First-principles data

With SevenNet-l3i5 (machine-learned potential), we obtain for Tl2TeO2F4 (No. 87) (remark: without LO-TO splitting) a highest optical phonon frequency at Γ of 737 cm^-1.